Computed values

SevenNet-l3i5 (machine-learned potential) run on Ta2Nb4Mo5W (Cm) finished: V/N = 17.0 Å^3/atom
r2SCAN run on Si5C3 (R3m), -1% uniaxial strain along [0001] finished: V/N = 12.3 Å^3/atom